Calculations on Tl3La2PmS6 (space group C2/m, monoclinic) with r²SCAN+rVV10 shifted to the HSE06 gap yield a refractive index in the long-wavelength limit of 2.53, an optical dielectric constant of 6.41, a refractive index n (λ = 589 nm) of 2.70, a zero-frequency electronic birefringence Δn(0) of 0.013, a Δn(589 nm) of 0.017 and a direct optical absorption onset E_onset at 1 μm⁻¹ of 3.28 eV. With r²SCAN, we obtain for LiMnNiGe (space group F-43m) a 3d orbital population per Mn atom (occupied states) of 5.7, an occupied Mn 3d band center relative to the Fermi level of -2.93 eV, a 3d orbital population per Ni atom (occupied states) of 8.9, an occupied Ni 3d band center relative to the Fermi level of -2.20 eV, a 4s orbital population per Ge atom (occupied states) of 1.5 and an occupied Ge 4s band center relative to the Fermi level of -9.43 eV. With r²SCAN+rVV10, we obtain for SrSn2Se4 (space group Cmcm, orthorhombic) a DOS(E_F) (with SOC) of 0.23 per eV per atom. Calculations on YCuS2 (space group P2/m, monoclinic) with r²SCAN yield an avg. Bader vol. (Y) of 14.1 Å3, an avg. Bader vol. (Cu) of 13.7 Å3 and an avg. Bader vol. (S) of 27.0 Å3.